First-principles data

Calculations on the reaction O-Ge(OMe)3* + Se(SiMe3)2 → O-Ge(OMe)2(Se(SiMe3))* + SiMe3(OMe) (ligand swap with a co-reactant; following O-H* + Ge(OMe)4 → O-Ge(OMe)3* + MeOH; the grafted Ge is bonded to one O of the surface) on α-cristobalite SiO2(101) with a single-silanol density of 4.9 nm⁻² (A_cell = 1.63 nm²) with HSE06-D3(BJ)//r2SCAN+rVV10 (remark: not checked against measurements) yield a barrier height ΔE‡ referenced to the adsorbed reactant state of 0.95 eV, an E(TS) − E(separated reactants) of 0.18 eV, a reverse barrier from the adsorbed products of 1.69 eV and an overall kinetic barrier (largest E_later − E_earlier over all pairs of states, counting desorption) of 0.95 eV.